r2SCAN+rVV10 predicts that a freestanding (110)-oriented HfO2 thin film 8 cation layers thick, cut from the ferroelectric orthorhombic Pca2_1 phase (biaxially strained by +1.5%, bare surfaces, polar axis [001]) (remark: not checked against measurements) has an out-of-plane distance between metal-ion layers 1 and 2, numbered from each free surface and averaged over the two of 1.252 Å, an out-of-plane distance between metal-ion layers 2 and 3, numbered from each free surface and averaged over the two of 2.217 Å, an out-of-plane distance between metal-ion layers 3 and 4, numbered from each free surface and averaged over the two of 1.446 Å and an out-of-plane distance between metal-ion layers 4 and 5, numbered from each free surface and averaged over the two of 2.121 Å.
r2SCAN+rVV10 gives a free-standing (112) film of 12 cation layers cut from tetragonal (P42/nmc) ZrO2 (indexed on a 3.6 × 3.6 × 5.2 Å cell, bare) (remark: not checked against measurements) an out-of-plane distance between metal-ion layers 1 and 2, numbered from each free surface and averaged over the two of 1.524 Å, an out-of-plane distance between metal-ion layers 2 and 3, numbered from each free surface and averaged over the two of 1.995 Å, an out-of-plane distance between metal-ion layers 3 and 4, numbered from each free surface and averaged over the two of 1.789 Å, an out-of-plane distance between metal-ion layers 4 and 5, numbered from each free surface and averaged over the two of 1.824 Å, an out-of-plane distance between metal-ion layers 5 and 6, numbered from each free surface and averaged over the two of 1.821 Å and an out-of-plane distance between metal-ion layers 6 and 7, numbered from each free surface and averaged over the two of 1.814 Å.